Calculations on the Hᵢ–N_P complex in gallium phosphide (charge +1, C3v symmetry) with RPBE at r²SCAN's lattice yield a length of the N–H bond at the defect center in a supercell of 64 lattice sites with single-k-point sampling of 1.030 Å.

With r²SCAN+rVV10, we obtain for an N atom (in C8H25HfN4; bonded to H, 2 C and Hf) of reacted Hf(NMe2)4 (split into C6H18HfN3 (on O) and C2H7N (with H from the slab, with no bond to the surface)) on AlN (10-10) face with all top aluminum sites singly occupied by OH and all top nitrogen sites singly occupied by hydrogen (coverage 1.08 per nm²) (remark: the surface is metastable, as it has a lower form; other products may be lower) a bonded N–H distance of 1.02 Å, a bonded N–C distance of 1.47 Å, a bonded N–Hf distance of 2.61 Å and a height h above the top non-H atom of the adsorbate-free slab of 1.9 Å.

With r²SCAN+rVV10, we obtain for an N atom (bonded to H and 2 C, and to Hf of the surface) of intact adsorbed HNEt2 on amorphous HfO₂ surface with OH at an areal density of 6.7 nm⁻² (coverage 0.84 per nm²) (remark: one small patch, and a learned potential made the glass) a bonded N–H distance of 1.02 Å, a bonded N–C distance of 1.48 Å, a d(N–Hf_surf) of 2.47 Å and a height h above the top non-H atom of the adsorbate-free slab of -1.1 Å.

With r²SCAN+rVV10, we obtain for a surface N atom (bonded to H and 3 Ga; level with the adsorbate-free surface's top heavy atom) beside reacted H2O2 (split into HO2 (on Ga) and H (on N)) on clean GaN(10-10) (coverage 1.01 per nm²) (remark: other products may be lower) a bonded N–H distance of 1.02 Å, a shortest N–Ga bond of 1.94 Å and a longest N–Ga bond length of 1.96 Å.